1. Al(111) (clean surface), surface Al atom (bonded to 9 Al, and to O of the adsorbate; 0.1 Å above the adsorbate-free surface's top heavy atom) beside reacted RuO4 (split into O3Ru (on Al) and O (on Al)), adsorbed at a surface density of 0.91 × 10¹⁴ per cm²: r2SCAN ΔSCF on r2SCAN+rVV10 geometries (remark: its lab check passed, but had no case like this; other products may be lower) core-level Al 2p3/2 binding energy (from the Fermi level, calibrated to one measured line) 73.18 eV, core-level Al 2p3/2 binding-energy shift (relative to the substrate's own line) 0.53 eV, initial-state part of the Al 2p3/2 shift (relative to the substrate's own line) 0.49 eV, final-state (screening) part of the Al 2p3/2 shift (relative to the substrate's own line) 0.04 eV
2. hydroxylated hexagonal La2O3(0001), with 10.0 OH per nm², Al atom (in AlClHO; bonded to O and Cl, and to 2 O of the surface) of the adsorbed product of the step O-AlCl2* + H2O → O-AlCl(OH)* + HCl (earlier: AlCl3 monomer binds at O-H and loses Cl as HCl), coverage 0.83 per nm²: PBEsol ΔSCF on r2SCAN+rVV10 geometries (remark: its lab check passed, but had no case like this; one of several forms of this termination; the surface is metastable, as it has a lower form; its calibration, in a metal, may not carry over; the product may have lower forms; a little less sure, as it converged slowly) core-level Al 2p3/2 binding energy (from the vacuum level of the adsorbate-free surface, calibrated to one measured line) 77.29 eV
3. (10-10) surface of AlN with one NH2 group bound to each outermost aluminum atom and one hydrogen atom to each outermost nitrogen atom, surface Al atom (bonded to 3 N, and to F of the adsorbate; 1.8 Å below the adsorbate-free surface's top heavy atom) beside reacted WF6 (split into F5H2NW (with NH2 from the slab, on N) and F (on Al)), adsorbed at a surface density of 1.08 × 10¹⁴ per cm²: HSE06 ΔSCF on r2SCAN+rVV10 geometries (remark: its lab check passed, but had no case like this; its calibration, in a metal, may not carry over; other products may be lower) core-level Al 2p3/2 binding energy (from the vacuum level of the adsorbate-free surface, calibrated to one measured line) 77.72 eV
4. F-terminated amorphous Al2O3 (7.2 F nm⁻²), surface Al atom (bonded to 2 F and 2 O, and to F of the adsorbate; 1.0 Å below the adsorbate-free surface's top heavy atom) beside reacted F2 (split into 2 × F (on Al)), adsorbed at a surface density of 0.90 × 10¹⁴ per cm²: PBEsol ΔSCF on r2SCAN+rVV10 geometries (remark: its lab check passed, but had no case like this; one small patch, and a learned potential made the glass; the surface is metastable, as it has a lower form; its calibration, in a metal, may not carry over; other products may be lower) core-level Al 2p3/2 binding energy (from the vacuum level of the adsorbate-free surface, calibrated to one measured line) 81.22 eV
5. NH2/NH-terminated β-Si3N4(10-10) with 4.5 NH2 nm⁻² and 4.5 NH nm⁻², Al atom (bonded to 2 C and Cl, and to N of the surface) of intact adsorbed AlMe2Cl, adsorbed at a surface density of 0.76 × 10¹⁴ per cm²: HSE06 ΔSCF on r2SCAN+rVV10 geometries (remark: its lab check passed, but had no case like this; its calibration, in a metal, may not carry over) core-level Al 2p3/2 binding energy (from the vacuum level of the adsorbate-free surface, calibrated to one measured line) 77.56 eV
6. hydroxylated (001) surface of monoclinic ZrO2 with 7.5 bridging OH groups per nm², Al atom (in AlCl2; bonded to 2 Cl, and to 3 O of the surface) of the adsorbed product of the step O-H* + AlCl3 → O-AlCl2* + HCl, adsorbed at a surface density of 0.93 × 10¹⁴ per cm²: HSE06 ΔSCF on r2SCAN+rVV10 geometries (remark: its lab check passed, but had no case like this; its calibration, in a metal, may not carry over; the product may have lower forms) core-level Al 2p3/2 binding energy (from the vacuum level of the adsorbate-free surface, calibrated to one measured line) 79.16 eV
7. Si(111), with one F on each top Si atom, Al atom (in C2H6AlCl; bonded to 2 C and Cl, and to F of the surface) of reacted AlMe2Cl (turned into C2H6AlClF (with F from the slab, on Si)), coverage 0.87 per nm²: r2SCAN ΔSCF on r2SCAN+rVV10 geometries (remark: its lab check passed, but had no case like this; an idealized termination; its calibration, in a metal, may not carry over; other products may be lower) core-level Al 2p3/2 binding energy (from the vacuum level of the adsorbate-free surface, calibrated to one measured line) 79.61 eV
8. bare (10-10) face of GaN, Al atom (in C4H10AlO; bonded to O and C, and to 2 N and Ga of the surface) of reacted AlMe2(OiPr) (split into C4H10AlO (on Ga and N) and CH3 (on Ga)), adsorbed at a surface density of 1.01 × 10¹⁴ per cm²: r2SCAN ΔSCF on r2SCAN+rVV10 geometries (remark: its lab check passed, but had no case like this; its calibration, in a metal, may not carry over; other products may be lower) core-level Al 2p3/2 binding energy (from the vacuum level of the adsorbate-free surface, calibrated to one measured line) 78.92 eV
9. OH-terminated 4H-SiC(0001) (one OH per surface Si atom), Al atom (bonded to 3 C, and to O of the surface) of intact adsorbed AlMe3, adsorbed at a surface density of 1.02 × 10¹⁴ per cm²: HSE06 ΔSCF on r2SCAN+rVV10 geometries (remark: its lab check passed, but had no case like this; an idealized termination; its calibration, in a metal, may not carry over) core-level Al 2p3/2 binding energy (from the vacuum level of the adsorbate-free surface, calibrated to one measured line) 77.14 eV
10. amorphous HfO2 with 6.7 OH groups/nm², Al atom (in CH4AlO; bonded to O and C, and to 2 O of the surface) of the adsorbed product of the step O-AlMe2* + H2O → O-AlMe(OH)* + CH4 (earlier: AlMe3 monomer binds at O-H and loses Me as CH4), adsorbed at a surface density of 0.84 × 10¹⁴ per cm²: PBEsol ΔSCF on r2SCAN+rVV10 geometries (remark: its lab check passed, but had no case like this; one small patch, and a learned potential made the glass; its calibration, in a metal, may not carry over; the product may have lower forms) core-level Al 2p3/2 binding energy (from the vacuum level of the adsorbate-free surface, calibrated to one measured line) 78.14 eV